rhombohedral CuLaO3 | hybrid DFT (HSE06) | E_form -1.9 eV atom⁻¹
monoclinic PbIn2GeTe2 (#8), +2% (001) biaxial strain | r2SCAN+rVV10 | calculated E_gap 0.0 eV
triclinic Cu2TlCsBr3Cl (#1), -1.2% (001) biaxial strain | DFT (PBEsol) | calculated direct gap Eg,dir 2.642 eV
rhombohedral ordered Ge0.4Si0.6 (#160) | hybrid DFT (HSE06) | calculated E_gap 1.1 eV
tetragonal AuV (#129), at 8 GPa | DFT (r2SCAN) | mean atomic volume 15 Å³ per atom
wolframite-type magnesium molybdate | MACE-MPA-0 (machine-learned potential) | bulk elastic modulus 124 GPa
tetragonal silver(I) phosphate (#121) | DFT-LDA | E_form -1.2 eV atom⁻¹ [measured: Ag3PO4 (P-43n): formation enthalpy -1005 kJ/mol (298 K)]
orthorhombic TiW3 (#25) | DFT (PBEsol) | bulk resistivity at room temperature 57 uOhm cm
tetragonal Li2BeBr4 (#121) | AFQMC | E_coh per atom 3.315 eV atom⁻¹
rhombohedral Fe3Cd2Si (#166), +1.6% (0001) biaxial strain | DFT (r2SCAN) | lowest ω_opt(Γ) (< 0 if imaginary) 103.9 1/cm
β-moly disilicide (#180), -2.4% (10-10) biaxial strain | DFT (r2SCAN) | cell parameter along the c axis 6.419 angstrom | D_calc 6.562 g cm⁻³ | avg. NN distance rNN 2.500 angstrom | shortest Si–neighbor distance in the first coordination shell 2.494 angstrom | maximum first-shell Si–neighbour separation r_max 2.712 angstrom | out-of-plane strain normal to (10-10) 1.289 % [measured: unstrained MoSi2 (CrSi2 type, P6222): a = 4.605, c = 6.56 Å (low-temperature phase); unstrained MoSi2 (β, CrSi2 type, P6222): density 6.32 g/cm³]
monoclinic NaKC2N2 (#15) | PET-OMAD-S (machine-learned potential) (remark: doubtful: the cell and its end members may not have kept one structure) | mixing energy relative to NaCN and KCN in the Pmmn structure -3.172 meV per atom
tetragonal Ni2PdCoN (#123) | DFT-LDA | electronic density of states near the Fermi level (within about 0.2 eV) 1.323 states/eV per atom | electron spin polarization in an energy window around EF -45.52 % | maximum spin magnetic moment on a single atom 1.393 μB
tetragonal AlGaAu2Ca (#119) | DFT (PBEsol) | electronic density of states near the Fermi level (within about 0.2 eV) 0.464 states/eV per atom | arithmetic mean of the Voigt and Reuss shear moduli 16.51 GPa | polycrystalline Young's modulus (Hill) 46.50 GPa | elastic constant C11 84.87 GPa | elastic constant C12 77.97 GPa | elastic constant C13 83.58 GPa
trigonal IrLiTe2 (#164) | DFT-LDA | E_form -0.5 eV atom⁻¹
In2AlNP2 (P3m1) | DFT (PBEsol) | arithmetic mean of the Voigt and Reuss shear moduli 35.95 GPa | polycrystalline Young's modulus (Hill) 94.61 GPa | elastic constant C11 137.4 GPa | elastic constant C12 58.65 GPa | elastic constant C13 52.37 GPa | elastic constant C33 172.5 GPa
monoclinic Pt2CuSi (#12) | r2SCAN-L (remark: doubtful: it includes the strain energy of another functional's geometry) | E_form -0.3 eV atom⁻¹
Au4Pd3 (I4/mmm) | SevenNet-l3i5 (machine-learned potential) | lowest ω_opt(Γ) (< 0 if imaginary) 36.58 1/cm
orthorhombic Hf2PbCaO6 (#44), (100) plane strained biaxially by +3%, remaining dimensions unchanged | MS2 | calculated direct gap Eg,dir 3.473 eV
tetragonal ZrHf2CN2 (#139) | DFT (r2SCAN) | mean atomic volume 12 Å³ per atom
tetragonal Cu2RuTa (#139) | PET-MAD-S 1.6 (machine-learned potential) | arithmetic mean of the Voigt and Reuss shear moduli 51.63 GPa | polycrystalline Young's modulus (Hill) 142.0 GPa | elastic constant C11 266.2 GPa | elastic constant C12 258.6 GPa | elastic constant C13 117.3 GPa | elastic constant C33 238.6 GPa
Al4TeSeS2 (R3m), at 2 GPa | HSE06+D3(BJ) (remark: without LO-TO splitting) | highest phonon wavenumber at q = 0 (without LO–TO splitting) 498 1/cm
tetragonal Cr4Ti4C3N (#107) | DFT-LDA (remark: doubtful: it includes the strain energy of another functional's geometry) | E_form -0.8 eV atom⁻¹
Hf2ZrTiSe8 (C2/m) | hybrid DFT (HSE06) (remark: doubtful) | average electron effective mass 0.48 m_0
Eu2Pd4AsP3 (Amm2) | PBEsol+SOC | electronic density of states near the Fermi level (within about 0.2 eV) 1.076 states/eV per atom | maximum spin magnetic moment on a single atom 6.411 μB | largest magnitude of the atomic orbital moment μL 0.445 μB
trigonal RuHfBr6 (#162) | PET-MAD-S 1.6+D3(BJ) (machine-learned potential) | E_form -1.3 eV atom⁻¹
rhombohedral In6AuAg2Ni3 (#148) | optB86b-vdW (remark: doubtful: it includes the strain energy of another functional's geometry) | mixing energy relative to NiAuIn2 and NiAgIn2 in the P-3m1 structure 0.749 meV per atom
Sr3GeO (Imma) | DFT-LDA (remark: doubtful: the gap is so narrow that the bands may be crossed or inverted) | calculated E_gap 0.1 eV
hexagonal Mn3N (#182) | PET-OMat-S (machine-learned potential) (remark: not the ground state; without LO-TO splitting) | highest phonon wavenumber at q = 0 (without LO–TO splitting) 576 1/cm
trigonal PbLaCsF6 (#143) | DFT (PBEsol) | lowest ω_opt(Γ) (< 0 if imaginary) 34.42 1/cm | mean clamped-ion dielectric constant 3.046 | mean long-wavelength refractive index 1.745 | linear birefringence (e-ray index minus o-ray index) 0.024
rhombohedral ZnHgBe2S4 (#160) | PET-MAD-S 1.6+D3(BJ) (machine-learned potential) (remark: without LO-TO splitting) | highest phonon wavenumber at q = 0 (without LO–TO splitting) 651 1/cm
trigonal Li2KCsTe2 (#164) | DFT (PBEsol) | elastic Debye temperature θD 180.3 K